Ge, Zn in an interstitial position, electrically neutral
functional: HSE06 (partly with r2SCAN force constants) + T-matrix and Boltzmann transport
remark: the same calculation in r2SCAN missed its lab check; from a small supercell, whose images affect the defect strongly
defect density required to reduce the lattice thermal conductivity by 10% at 300 K: 9.3e+18 per cm³
defect density required to reduce the lattice thermal conductivity by 50% at 300 K: 2e+20 per cm³